Calculated properties

## AgCuAu2Sn2 (space group Immm), +0.75% uniaxial strain along [001]
PET-OMat-S (machine-learned potential) results
volume: 19.9 Å³ per atom

## ScZnAlC2 (space group P-4m2), at 8 GPa
MACE-MPA-0 (machine-learned potential) results
volume: 12.8 Å³ per atom